Q: What does r²SCAN+rVV10 give for an isolated slab with 6 metal-atom layers built from bulk P42/nmc HfO$_{2}$ in the (101) orientation (indexed on a 3.6 × 3.6 × 5.2 Å cell, bare, doped with 1 Ta for Hf and 1 N for O per 45 Å² cell, dopants in the second cation layer) (remark: not checked against measurements; includes the doped film's leaving its phase)?
A: The mean effective coordination number of Ta is 6.3, the mean bond length of Ta is 2.044 Å, the mean Bader charge of Ta is 2.92 e, the mean number of cations bound to N is 4, the mean bond length of N is 2.120 Å and the mean Bader charge of N is -1.62 e.